Compound  Symmetry  measured  Functional  Compression modulus [GPa]
AuCaPSr  F-43m, #216  -  HSE06  51
AsCaN  P21/m, #11  -  PET-OMAD-S (machine-learned potential)  63
titanium aluminide  Pnma, #62  TiAl (γ, P4/mmm): bulk modulus 111 GPa  GGA-PBEsol  121
IrNiRhZr  Pmmm, #47  -  GGA-PBEsol  240